Computed values

We ran PBEsol on r2SCAN geometries on Mg migration by the vacancy mechanism in NiAl (Pm-3m) (on Ni's site, paired with a vacancy of Ni) (remark: the same calculation in r2SCAN missed its lab check; an upper bound) and found that its activation energy of diffusion at a fixed vacancy concentration is 2.60 eV.
We ran r2SCAN meta-GGA on magnesium diffusing by the vacancy mechanism in ruthenium monoaluminide (No. 221) (substitutional on the Al site, paired with V_Al) (remark: this method missed its lab check; a structure wasn't relaxed in its final electronic state; an upper bound; the vacancy wasn't relaxed in its final electronic state) and found that its activation energy of diffusion at a fixed vacancy concentration is 3.27 eV.
When lithium diffusing by the vacancy mechanism in copper dialuminide (No. 140) (substitutional on the Al site, paired with V_Al) is calculated with optB86b-vdW on r2SCAN geometries (remark: the same calculation in r2SCAN missed its lab check; an upper bound), the activation energy of diffusion at a fixed vacancy concentration is 0.44 eV.